Calculated properties

cassiterite (stannic oxide), Al substituting for Sn (Al_Sn), charge 0, spin 1/2, about C2v symmetry, nucleus: Sn with 6 O at 2.06 to 2.09 Å, 4.14 Å from the atom with the most spin, mean of 4 alike; PBEsol on HSE06 geometries (remark: the isotropic part lacks core polarization); isotropic ¹¹⁹Sn hyperfine coupling a: 26.8 MHz; axial ¹¹⁹Sn hyperfine coupling b (A∥ = a + 2b): -0.40 MHz